DFT results

crystal & space group & system & theory & remark & result \\
\hline
amorphous InGaZnO$_{4}$ with 6.9 OH/nm² & - & reaction O-H* + MoO2Cl2 → O-MoOCl2(OH)*, slab cell with a surface area of 1.16 nm² & optB88-vdW//r²SCAN+rVV10 & not checked against measurements; one patch of a glass that a learned potential made; the slab has a lower form & reaction energy to the adsorbed products relative to the separated reactants (annealed surface) -1.51 eV \\
alpha-quartz O$_{2}$Si & P3$_{2}$21, No. 154 & carbon at the oxygen position complexed with an interstitial fluorine atom ($\mathrm{C_{O}}$–$\mathrm{F_{i}}$), charge -1, atom: C with 1 F at 1.46 Å and 2 Si at 1.74 Å, part of the defect & r²SCAN & - & ground-state partial charge on carbon from Bader analysis -1.45 e \\